Simulation summary

* AuSbO$_3$ (space group C2/m), at T = 300 K: r2SCAN meta-GGA a-axis lattice thermal conductivity of a single 100 nm grain 9.4 W m-1 K-1, lattice thermal conductivity along the b axis within a single 100 nm grain 6.2 W m-1 K-1, intragranular κ$_{lat}$ along the c axis (grain size 100 nm) 9.2 W m-1 K-1
* Sr$_2$BN$_2$Cl (space group Pnma), holes: HSE06+SOC Seebeck coefficient S at T = 300 K and doping concentration 1e+18 cm⁻³ 684 μV/K, Seebeck coefficient S at T = 300 K and doping concentration 1e+19 cm⁻³ 486 μV/K, Seebeck coefficient S at T = 300 K and doping concentration 1e+20 cm⁻³ 291 μV/K, Seebeck coefficient S at T = 300 K and doping concentration 1e+21 cm⁻³ 112 μV/K
* CaAuIn (space group Pnma): r2SCAN meta-GGA centroid of the Ca-projected phonon DOS 149 cm^-1, centroid of the Au-projected phonon DOS 73 cm^-1, centroid of the In-projected phonon DOS 108 cm^-1
* YScO3 (space group P63cm), electrons: r2SCAN+SOC maximum power factor per unit relaxation time (PF/τ) at 300 K 19 ×10¹⁰ W/(m K² s), maximum power factor per unit relaxation time (PF/τ) at 600 K 38 ×10¹⁰ W/(m K² s), maximum power factor per unit relaxation time (PF/τ) at 900 K 56 ×10¹⁰ W/(m K² s)
* Rb$_3$BiO$_3$ (space group P2$_1$3): r2SCAN meta-GGA max. thickness-shear k² 1.4 %, largest effective e$_{31}$ of a substrate-clamped film 0.10 C m⁻², largest piezoelectric energy harvesting (PEH) figure of merit 0.16 GPa
* SrIn$_2$Se$_4$ (space group Cccm), at T = 300 K: r2SCAN+rVV10 median mean free path of heat carriers 26 nm, median heat-carrier speed 1.7 km/s, median lifetime of the phonons responsible for heat conduction 14 ps
* Ag$_2$InBSe$_4$ (space group I-4), n-type conduction: r2SCAN+SOC maximum power factor per unit relaxation time (PF/τ) at 300 K 1.3 ×10¹⁰ W/(m K² s), maximum power factor per unit relaxation time (PF/τ) at 600 K 3.6 ×10¹⁰ W/(m K² s), maximum power factor per unit relaxation time (PF/τ) at 900 K 6.4 ×10¹⁰ W/(m K² s)
* BaPtSi (space group P2$_1$3), Pt 4f7/2 core-level photoemission: HSE06 hybrid DFT binding energy below the Fermi energy 70.83 eV
* SrBPO5 (space group P3121), at 300 K: r2SCAN meta-GGA cutoff frequency for 50% of the phonon heat transport in 100 nm grains 182 cm^-1, cutoff frequency for 90% of the phonon heat transport in 100 nm grains 678 cm^-1
* YSc(AsO$_4$)$_2$ (space group I-4m2): r2SCAN meta-GGA maximum longitudinal piezoelectric stress coefficient 0.21 C m⁻², highest longitudinal piezoelectric charge constant d 1.4 pC/N, max. shear d coefficient 3.7 pC/N, abs(d$_h$) 0.0 pC/N, maximum longitudinal piezoelectric voltage coefficient 13.3 mV m/N, (k_t²)_max 0.2 %
* MgGaF5 (space group C2221): r2SCAN meta-GGA (remark: without LO-TO splitting) highest optical phonon frequency at Γ 620 cm^-1
* tin hexathiohypodiphosphate (space group R-3): r2SCAN+SOC intrinsic carrier concentration at 900 K 1.5e+16 per cm³
* CuGaTeS (space group I2$_1$2$_1$2$_1$): r2SCAN meta-GGA hull distance 66 meV per atom, atomisation energy per atom 3.45 eV atom⁻¹, D$_{calc}$ 5.35 g/cm3, SOC-corrected formation energy -0.458 eV atom⁻¹
* cadmium carbodiimide (space group R-3m): r2SCAN meta-GGA r²SCAN-calculated energy gap at 300 K 2.20 eV
* Ca$_2$Pd$_2$Al (space group C2/c): r2SCAN meta-GGA percentage change in lattice constant a for a volume change of 1% 0.30, percent change in lattice parameter b per 1% change in volume 0.40, percent expansion of the c axis for 1% volume expansion 0.27
* SmCuS$_2$ (space group P2$_1$/c), at T = 300 K: r2SCAN meta-GGA median mean free path of heat carriers 38 nm, median heat-carrier speed 2.5 km/s, median lifetime of the phonons responsible for heat conduction 14 ps